Computed values

LAK + Boltzmann transport with a constant mean free path gives LuRhGe in #62 (r2SCAN structure, axes b < a < c) (remark: the same calculation in r2SCAN missed its lab check) an ordinary weak-field Hall coefficient at 295 K (negative if electron-like) (field along a) of 3.46 ×10⁻¹⁰ m³/C, an ordinary weak-field Hall coefficient at 295 K (negative if electron-like) (field along b) of 2.15 ×10⁻¹⁰ m³/C, an ordinary weak-field Hall coefficient at 295 K (negative if electron-like) (field along c) of -5.41 ×10⁻¹⁰ m³/C and an ordinary weak-field Hall coefficient at 295 K (negative if electron-like) (averaged over directions) of 0.069 ×10⁻¹⁰ m³/C.
LAK + Boltzmann transport with a constant relaxation time gives Ta3S2 in #39 (r2SCAN structure, axes c < a < b) (remark: the same calculation in r2SCAN missed its lab check on Hall coefficients for a constant mean free path; its Fermi surface is small, so slight doping could change this greatly; so anisotropic that a polycrystal's value can lie far from the mean) an ordinary weak-field Hall coefficient at 295 K (negative if electron-like) (field along a) of 95.2 ×10⁻¹⁰ m³/C, an ordinary weak-field Hall coefficient at 295 K (negative if electron-like) (field along b) of -45.8 ×10⁻¹⁰ m³/C, an ordinary weak-field Hall coefficient at 295 K (negative if electron-like) (field along c) of -65.6 ×10⁻¹⁰ m³/C and an ordinary weak-field Hall coefficient at 295 K (negative if electron-like) (averaged over directions) of -5.40 ×10⁻¹⁰ m³/C.
HSE06 + Boltzmann transport with a constant mean free path predicts that low-temperature triclinic iridium ditelluride (r2SCAN structure, axes a < b < c) (remark: the same calculation in r2SCAN missed its lab check; without dispersion, so weakly bound layers or chains may lie too far apart; the mean Hall coefficient's sign depends on the scattering that is assumed; so anisotropic that a polycrystal's value can lie far from the mean) has an ordinary weak-field Hall coefficient at 295 K (negative if electron-like) (averaged over directions) of 3.53 ×10⁻¹⁰ m³/C.
PBEsol + Boltzmann transport with a constant relaxation time predicts that CsHg in #2 (r2SCAN structure, axes a < b < c) (remark: the same calculation in r2SCAN missed its lab check on Hall coefficients for a constant mean free path; the mean Hall coefficient's sign depends on the scattering that is assumed) has an ordinary weak-field Hall coefficient at 295 K (negative if electron-like) (averaged over directions) of -1.50 ×10⁻¹⁰ m³/C.